DFT results

r2SCAN meta-GGA predicts that a single N atom inserted into amorphous Ta36Si14N50 (mean over cells, at the most stable site) (remark: a learned potential made the glass) has a distance from N to the nearest host atom of 1.74 Å and a coordination number of N of 4.